Simulation summary

According to r2SCAN meta-GGA, RhMn2Ti [I4/mmm, tetragonal] has an E_form of -0.4 eV per atom.

At the rev-vdW-DF2 level, sulfur (S) [P3221, trigonal] shows an E_form of 0.0 eV per atom. In the lab, S (monoclinic, P21/c) shows a formation enthalpy of 0.071 kcal/mol (298.15 K).

At the r2SCAN meta-GGA level, Mn3Hf2Ge [R-3m, rhombohedral] shows an E_form of -0.3 eV per atom.

At the r²SCAN+rVV10 level, ZrBaSe2S [Pnma, orthorhombic] shows an E_form of -2.0 eV per atom.

At the r2SCAN meta-GGA level, Pt5Ni3Co8 [P4/mmm, tetragonal] shows an E_form of -0.1 eV per atom.

At the r2SCAN meta-GGA level, InFe2Th2 [P-6m2, hexagonal] shows an E_form of 0.0 eV per atom.

According to HSE06+D3, PdTe7O15 [P1, triclinic] has an E_form of -0.9 eV per atom.

According to r2SCAN meta-GGA, Al2SrSiO3N2 [P212121, orthorhombic] has an E_form of -2.6 eV per atom.